KNbSiO5 (P21/c) by r²SCAN => magnetic moment 0.00 μB/atom
Ba4Y3H17 (R-3) by r²SCAN => magnetic moment 0.00 μB/atom
Zr4Mn3Fe3Ni2 (Amm2) by r²SCAN => magnetic moment 1.07 μB/atom
TaWCoPb (P4/nmm) by r²SCAN (remark: the magnetic order is undecided) => magnetic moment 0.00 μB/atom
Y7Ni8TiOF39 (P2) by r2SCAN+U => magnetic moment 0.00 μB/atom
CsY3Ru8Ge4Si2As2 (P4/mmm) by r²SCAN => magnetic moment 0.00 μB/atom
stannous tungstate (SnWO4) (Pnna) by LDA => magnetic moment 0.00 μB/atom
BaCa7W8O32 (P-4) by r2SCANh => magnetic moment 0.00 μB/atom
CsTa7Mo6N18 (P-62m) by r2SCAN+rVV10 => magnetic moment 0.00 μB/atom
YZrRe4 (P6_3mc) by r²SCAN => magnetic moment 0.00 μB/atom
Hf3TaSi6As2 (P-1) by OFR2 => magnetic moment 0.00 μB/atom
K2BeGeTe4 (I-42m) by r2SCAN+rVV10 => magnetic moment 0.00 μB/atom
dititanium nitride (Ti2N) (Fd-3m) by r²SCAN => magnetic moment 0.00 μB/atom
germanium ditelluride (GeTe2) (P-3m1) by r2SCAN+rVV10 => magnetic moment 0.00 μB/atom
(NH4)2C2O4·H2O (P21212) by r²SCAN => magnetic moment 0.00 μB/atom
LiGaSiTeSe3 (P1) by r2SCAN+rVV10 => magnetic moment 0.00 μB/atom
NdCuO3 (R-3c) by r2SCAN+U (remark: 4f moments left out) => magnetic moment 0.00 μB/atom
Ag3(BF4)Te (P2_13) by r2SCAN+rVV10 => magnetic moment 0.00 μB/atom
MgZnP4 (P21/c) by r²SCAN => magnetic moment 0.00 μB/atom
NbTeSeBr2 (P-1) by r2SCAN+D4 => magnetic moment 0.00 μB/atom
La2SiO5 (P21/c) by HSE => magnetic moment 0.00 μB/atom
Rb4NaLi3O4 (P-42m) by r²SCAN => magnetic moment 0.00 μB/atom
La5AuTe4 (I4/m) by r2SCAN+rVV10 => magnetic moment 0.00 μB/atom
Ca7Bi2S10 (P-1) by r²SCAN => magnetic moment 0.00 μB/atom